First-principles data

According to SevenNet-0 (machine-learned potential), chalcopyrite magnesium germanium phosphide has an atomic volume of 22.6 Å^3/atom.
According to PBE+D3(BJ), zincblende gallium(III) phosphide has a largest normal-mode wavenumber at the simulation cell's Brillouin-zone center of 366.7 cm-1.